Q: What does r2SCAN shifted to the HSE06 gap give for YBi3Ti3O12 (space group Pc)?
A: The refractive index at 589 nm normal to the ab plane is 2.34, the RI at 589 nm (along a) is 2.37 and the RI at 589 nm (along b) is 2.39.

Task: estimate the r2SCAN+rVV10 shifted to the HSE06 gap result for CsY(SeO₃)Cl₂ (space group P2₁/c, no. 14).
Answer: RI at 589 nm (along b) 1.69, principal index of refraction at λ = 589 nm with vibration direction 27° from c 1.69 and refractive index for 589 nm light polarised at an angle of 14° to the a-axis 1.74

Task: estimate the r2SCAN shifted to the HSE06 gap result for K₂NaPuF₈ (space group I4/mmm, no. 139).
Answer: refractive index perpendicular to the c axis at 589 nm 1.56 and refractive index at 589 nm for light polarized along c 1.57

Task: estimate the r2SCAN shifted to the HSE06 gap result for Sm₂H₄S (space group R3̄m, no. 166).
Answer: refractive index perpendicular to the c axis at 589 nm 3.20 and refractive index at 589 nm for light polarized along c 2.62

Q: What does r2SCAN+U shifted to the HSE06 gap give for Sr₄Fe₄O₁₁ (space group Pnnm, no. 58)?
A: The RI at 589 nm (along a) is 1.74, the RI at 589 nm (along b) is 2.63 and the refractive index at 589 nm for light polarized along c is 1.52.

Task: estimate the r2SCAN shifted to the HSE06 gap result for K₂Cu₂HfS₄ (space group C2/m, no. 12).
Answer: refractive index at 589 nm normal to the ab plane 2.44, RI at 589 nm (along b) 2.81 and RI at 589 nm (along a) 3.03

Task: estimate the r2SCAN+U shifted to the HSE06 gap result for Ag₂MnPdCl₆ (space group R3, no. 146).
Answer: refractive index perpendicular to the c axis at 589 nm 2.48 and refractive index at 589 nm for light polarized along c 2.39

Q: What does r2SCAN+rVV10 shifted to the HSE06 gap give for Sr₂CaBi₂ (space group P3̄m1, no. 164)?
A: The refractive index perpendicular to the c axis at 589 nm is 3.83 and the refractive index at 589 nm for light polarized along c is 3.90.

Q: What does r2SCAN shifted to the HSE06 gap give for Cu3(PO4)2 (space group P21/c)?
A: The principal index of refraction at λ = 589 nm with vibration direction 42° from c is 1.78, the RI at 589 nm (along b) is 1.97 and the refractive index for 589 nm light polarised at an angle of 22° to the a-axis is 2.00.

Q: What does r2SCAN+rVV10 shifted to the HSE06 gap give for C₄H₈N₄O₂ (space group P1̄, no. 2)?
A: The refractive index for 589 nm light polarised at an angle of 33° to the a-axis is 1.48, the refractive index at 589 nm for light polarized at 31° to b is 1.84 and the principal index of refraction at λ = 589 nm with vibration direction 31° from c is 1.96.

Q: What does r2SCAN+rVV10 shifted to the HSE06 gap give for Cs3KCd2Cl8 (space group P-3m1)?
A: The refractive index perpendicular to the c axis at 589 nm is 1.63 and the refractive index at 589 nm for light polarized along c is 1.68.

Q: What does r2SCAN+rVV10 shifted to the HSE06 gap give for NaCa₂YCl₈ (space group P2/m, no. 10)?
A: The principal index of refraction at λ = 589 nm with vibration direction 41° from c is 1.69, the refractive index for 589 nm light polarised at an angle of 41° to the a-axis is 1.70 and the RI at 589 nm (along b) is 1.72.